bare W(110) slab, reaction [C8H17S]* + MoCl5 → Cl* + [C8H17S]MoCl4 at a full inhibitor layer of 1-octanethiol (bound by OctSH → C8H17S* + ½ H2; 6.1 per nm²), slab cell with a surface area of 1.48 nm² / r2SCAN+rVV10 (remark: not checked against measurements; a higher saddle may lie on the way; the top may be a constrained point on the way into the layer) / ETS relative to the separated reactants: 1.47 eV